First-principles data

Y4Al2S (C2/m) / DFT (r2SCAN) / occupation n_4d per Y atom: 2.0 / yttrium 4d band centre (filled states only, Fermi level at zero): -1.75 eV / occupation n_3p per Al atom: 2.4 / aluminum 3p band centre (filled states only, Fermi level at zero): -1.62 eV / occupation n_3p per S atom: 4.5 / sulfur 3p band centre (filled states only, Fermi level at zero): -5.01 eV
At5 Ba5 Bi1 (C2/m, No. 12) / r2SCAN+rVV10 / occupation n_6p per At atom: 5.7 / astatine 6p band centre (filled states only, Fermi level at zero): -4.95 eV
Co3 Fe1 Pt1 (P21/m, No. 11) / DFT (r2SCAN) / occupation n_3d per Fe atom: 6.6 / iron 3d band centre (filled states only, Fermi level at zero): -3.26 eV / occupation n_3d per Co atom: 7.7 / cobalt 3d band centre (filled states only, Fermi level at zero): -2.76 eV / occupation n_5d per Pt atom: 9.0 / platinum 5d band centre (filled states only, Fermi level at zero): -4.04 eV
Al3 Co1 Hf3 Pd2 (P-62m, No. 189) / DFT (r2SCAN) / occupation n_3p per Al atom: 2.4 / aluminum 3p band centre (filled states only, Fermi level at zero): -2.95 eV
Ti4Cr2C3P3 (C2/c) / DFT (r2SCAN) / occupation n_3d per Ti atom: 2.9 / titanium 3d band centre (filled states only, Fermi level at zero): -3.07 eV / occupation n_3d per Cr atom: 5.0 / chromium 3d band centre (filled states only, Fermi level at zero): -2.86 eV / occupation n_2p per C atom: 3.4 / carbon 2p band centre (filled states only, Fermi level at zero): -3.83 eV
La2 Pt1 Se1 (P63/mmc, No. 194) / r2SCAN+rVV10 / occupation n_4p per Se atom: 4.6 / selenium 4p band centre (filled states only, Fermi level at zero): -3.53 eV
C4H9Br2NO2Pb2 (P-1, No. 2) / r2SCAN+rVV10 / occupation n_4p per Br atom: 5.5 / centre of gravity of the occupied Br 4p states with respect to the top of the valence band: -1.47 eV
CdO (F-43m) / DFT (r2SCAN) / occupation n_4d per Cd atom: 9.9 / centre of gravity of the occupied Cd 4d states with respect to the top of the valence band: -6.52 eV / occupation n_2p per O atom: 5.3 / centre of gravity of the occupied O 2p states with respect to the top of the valence band: -1.97 eV
KBe2PH2 (Cmcm) / DFT (r2SCAN) / occupation n_3p per K atom: 6.0 / centre of gravity of the occupied K 3p states with respect to the top of the valence band: -13.84 eV / occupation n_3p per P atom: 4.0 / centre of gravity of the occupied P 3p states with respect to the top of the valence band: -1.50 eV / occupation n_1s per H atom: 1.0 / centre of gravity of the occupied H 1s states with respect to the top of the valence band: -4.69 eV
Au1 Ba5 O1 P2 (Cmc21, No. 36) / r2SCAN+rVV10 / occupation n_2p per O atom: 5.3 / oxygen 2p band centre (filled states only, Fermi level at zero): -3.90 eV
Al1 O6 Sn1 Ta1 (P-31c, No. 163) / DFT (r2SCAN) / occupation n_5d per Ta atom: 2.3 / centre of gravity of the occupied Ta 5d states with respect to the top of the valence band: -3.84 eV / occupation n_2p per O atom: 5.0 / centre of gravity of the occupied O 2p states with respect to the top of the valence band: -2.50 eV
Li3 Se3 Y1 (R-3, No. 148) / DFT (r2SCAN) / occupation n_4d per Y atom: 1.8 / occupation n_4p per Se atom: 5.1 / centre of gravity of the occupied Se 4p states with respect to the top of the valence band: -1.58 eV
Cr1 Mn4 Se8 (R-3m, No. 166) / DFT (r2SCAN) / occupation n_3d per Mn atom: 5.3 / manganese 3d band centre (filled states only, Fermi level at zero): -3.75 eV / occupation n_3d per Cr atom: 4.7 / chromium 3d band centre (filled states only, Fermi level at zero): -2.71 eV / occupation n_4p per Se atom: 4.6 / selenium 4p band centre (filled states only, Fermi level at zero): -3.35 eV
Au1 C2 Hf4 (Cmcm, No. 63) / DFT (r2SCAN) / occupation n_5d per Hf atom: 2.9 / hafnium 5d band centre (filled states only, Fermi level at zero): -2.71 eV / occupation n_5d per Au atom: 9.4 / gold 5d band centre (filled states only, Fermi level at zero): -5.70 eV / occupation n_2p per C atom: 3.4 / carbon 2p band centre (filled states only, Fermi level at zero): -3.20 eV
Al1 Hf12 In3 (P4/mmm, No. 123) / DFT (r2SCAN) / occupation n_5d per Hf atom: 3.1 / hafnium 5d band centre (filled states only, Fermi level at zero): -1.65 eV / occupation n_5s per In atom: 1.0 / indium 5s band centre (filled states only, Fermi level at zero): -6.60 eV / occupation n_5p per In atom: 2.5 / indium 5p band centre (filled states only, Fermi level at zero): -2.78 eV
Co1 Rh2 Sc3 (P4/mmm, No. 123) / DFT (r2SCAN) / occupation n_3d per Sc atom: 1.8 / scandium 3d band centre (filled states only, Fermi level at zero): -2.29 eV / occupation n_3d per Co atom: 7.9 / cobalt 3d band centre (filled states only, Fermi level at zero): -1.86 eV / occupation n_4d per Rh atom: 8.4 / rhodium 4d band centre (filled states only, Fermi level at zero): -2.79 eV